compound	case	functional	remark	distance between the attacked B and the leaving O [Å]	distance between the attacked B and the O of the molecule [Å]	O(molecule)–H(transferred) distance [Å]	O(leaving)–H(transferred) distance [Å]
borophosphosilicate glass with three B and two P to 14 Si (modelled as Si28B6P4O75)	reaction B-O + CH3OH → B-OCH3 + H-O of one molecule with one B-O bond, at one 1.37 Å bond picked for a low transition state, with the attacked B bonded to 3 O, and the leaving O to 1 B and 1 Si at an angle of 125° to the bond, in the product	r2SCAN+rVV10	the glass is a bond-switching model	2.20	1.36	3.17	0.97